First-principles data

[vdW-DF-C09] VOClBr (Imm2, no. 44), two-dimensional (2D) nanosheet, 1 monolayer: density of electronic states g(E) within roughly 0.2 eV on either side of the Fermi level = 0.437 states/eV per atom, near-EF spin polarization = 99.83 %, maximum local spin moment = 1.091 Bohr magnetons